With HSE06, we obtain for iron in an interstitial position in α-aluminium oxide (charge 0, spin 1, about S6 symmetry, nucleus: Al with 6 O at 1.85 to 1.98 Å, 2.79 Å from the atom with the most spin, mean of 6 alike) (remark: the isotropic part lacks core polarization) a principal ²⁷Al hyperfine coupling of smallest magnitude of 0.60 MHz, an intermediate-magnitude principal value of the ²⁷Al hyperfine tensor of -1.98 MHz and a principal ²⁷Al hyperfine coupling of largest magnitude of -2.00 MHz.